r²SCAN gives Th2Y2TlO6 (I4/mmm, no. 139) an average volume per atom of 17 Å^3/atom.

r²SCAN gives AlV5 (P-3m1, no. 164) a maximum on-site magnetic moment of 1.52 Bohr magnetons, a μ_0M of 0.00 T and a magnitude of the spin polarisation P at the Fermi energy of 0.0 %.